DFT-r2SCAN gives theta-CuGa2 (P4/mmm) an average formation energy E_f for a vacancy set of 0.71 eV.

r2SCAN+U gives Na2LiNi3O6 (P-1) a calculated energy band gap of 0.67 eV.

the study of a defect (r2SCAN+rVV10, against HSE06's band edges) gives an Os substitutional on Cu (Os_Cu) in Cu2CdGeTe3Se (Cm) a formation energy of the defect with the Fermi level at mid-gap, under growth conditions that favour it of 2.92 eV.

derived from HSE06, and from the study of doping limits (r2SCAN, against HSE06's band edges) predicts that YTiSbO6 (P312) has an energy span from the hole-doping limit to the electron-doping limit of 0.57 eV.

DFT-r2SCAN predicts that a neutral Ca vacancy in Ca2Pd4As3 (P-62m) has a vacancy-induced change in total magnetic moment of 0.00 Bohr magnetons.

DFT-r2SCAN predicts that the (021) surface of Be15FeO16 (Cm) has a surface formation energy of 1.35 J/m^2.

r2SCAN+rVV10 predicts that ScGeTe3 (P21/m) has a layer exfoliation energy of 21.0 meV/Å^2 and an exfoliation energy excluding the vdW contribution of 4.8 meV/Å^2.

DFT-r2SCAN gives NiTeO4 (P21/c) a maximum local magnetic moment of 1.64 Bohr magnetons, a magnetization of 0.00 T and an energy of the lowest non-ferromagnetic order relative to the ferromagnetic state of -31 meV per magnetic atom.

DFT-r2SCAN gives a (11-20) slab of Ta6Fe7 (R-3m) (slab: large) an E_ads of COOH (r2SCAN) of -2.80 eV, an E_ads of HCOO (r2SCAN) of -3.84 eV and a r²SCAN relative adsorption energy ΔΔE_ads(COOH − HCOO) of 1.037 eV.

DFT-r2SCAN gives a (001) slab of Cu2MgSiTe3S (Cm) (remark: may be polar) a surface formation energy of 0.66 J/m^2.

DFT-r2SCAN gives interstitial C (C_i) in Sc3In2Te6 (C2/m) a C–host binding energy for a single guest atom of -2.91 eV, a ΔV on adding one C atom of -5.8 Å3 and a change in total magnetic moment of the cell on adding one C atom of 0.00 Bohr magnetons.

r2SCAN+rVV10 predicts that the (311) surface of Ti3Cd3O (Fd-3m) (remark: perhaps lowered by a distortion) has a surface formation energy of 1.22 J/m^2.